Computed values

Task: estimate the DFT (r2SCAN) result for YNi2Al5 in I4/mmm.
Answer: number of electrons in occupied 4d states per Y atom 2.7, band center ε_4d − EF of occupied Y states -2.14 eV, number of electrons in occupied 3d states per Ni atom 8.9, band center ε_3d − EF of occupied Ni states -2.30 eV, number of electrons in occupied 3p states per Al atom 2.2 and band center ε_3p − EF of occupied Al states -3.52 eV

Task: estimate the r2SCAN+rVV10 result for the silver indium chloride AgInCl4 in P-42c.
Answer: number of electrons in occupied 4d states per Ag atom 9.9, silver 4d band centre (filled states only, valence band top at zero) -1.36 eV, number of electrons in occupied 5s states per In atom 0.8, indium 5s band centre (filled states only, valence band top at zero) -6.90 eV, number of electrons in occupied 5p states per In atom 1.3 and number of electrons in occupied 3p states per Cl atom 5.4

Task: estimate the DFT (r2SCAN) result for Ba3 Ca2 F1 O12 P3 in P63/m.
Answer: number of electrons in occupied 5p states per Ba atom 5.9, barium 5p band centre (filled states only, valence band top at zero) -9.83 eV, number of electrons in occupied 3p states per P atom 1.0, phosphorus 3p band centre (filled states only, valence band top at zero) -4.44 eV, number of electrons in occupied 2p states per O atom 5.2 and oxygen 2p band centre (filled states only, valence band top at zero) -2.20 eV

Q: What does DFT (r2SCAN) give for W4Mn intermetallic in I4/m?
A: The number of electrons in occupied 5d states per W atom is 5.0, the band center ε_5d − EF of occupied W states is -2.82 eV, the number of electrons in occupied 3d states per Mn atom is 5.6 and the band center ε_3d − EF of occupied Mn states is -2.42 eV.

Task: estimate the DFT (r2SCAN) result for FeRh4Ga5 in P4/mmm.
Answer: number of electrons in occupied 4p states per Ga atom 2.1 and band center ε_4p − EF of occupied Ga states -4.74 eV

Q: What does DFT (r2SCAN) give for Ba3 Ge2 Si2 in C2/m?
A: The number of electrons in occupied 5p states per Ba atom is 6.0, the band center ε_5p − EF of occupied Ba states is -13.77 eV, the number of electrons in occupied 4s states per Ge atom is 1.6, the band center ε_4s − EF of occupied Ge states is -7.86 eV, the number of electrons in occupied 4p states per Ge atom is 3.7 and the band center ε_4p − EF of occupied Ge states is -1.63 eV.

Q: What does DFT (r2SCAN) give for Cu4Au4Ga intermetallic in I4/mmm?
A: The number of electrons in occupied 4p states per Ga atom is 2.5 and the band center ε_4p − EF of occupied Ga states is -4.62 eV.

Q: What does r2SCAN+rVV10 give for C2H8Ag2ClN5O3S2 in P-1?
A: The number of electrons in occupied 2p states per N atom is 3.6, the nitrogen 2p band centre (filled states only, valence band top at zero) is -6.68 eV, the number of electrons in occupied 1s states per H atom is 0.5, the hydrogen 1s band centre (filled states only, valence band top at zero) is -8.72 eV, the number of electrons in occupied 3p states per S atom is 4.4 and the sulfur 3p band centre (filled states only, valence band top at zero) is -2.70 eV.